{"formula": "cubic Li2Te(110)/tetragonal AgGaTe2(101)", "xc": "r²SCAN+rVV10 with HSE06 band edges", "VBO (film relative to the substrate) [eV]": -0.688, "CBO (film relative to the substrate) [eV]": 1.17}
{"formula": "cubic SrF2(111)/rhombohedral Ge4As2Te7(0001)", "xc": "r²SCAN+rVV10 with HSE06 band edges", "VBO (film relative to the substrate) [eV]": -4.74}
{"formula": "Fm-3m CaF2(110) on Fd-3m Ge(110), fit 2", "xc": "r²SCAN+rVV10 with HSE06 band edges", "VBO (film relative to the substrate) [eV]": -6.57, "CBO (film relative to the substrate) [eV]": 2.26}
{"formula": "Fe6Be2H", "sg": "Fm-3m", "xc": "r²SCAN", "epitaxial strain on h-BN(0001) (best simple symmetry-preserving lattice match) [%]": 0.10}